crystal	symmetry	case	method	longest Y bond length in the first coordination shell [Å]	strain along the (001) plane normal [%]
YInSc5N7	Cm	+2% biaxial strain in the (001) plane	GGA-PBEsol	2.376	-1.136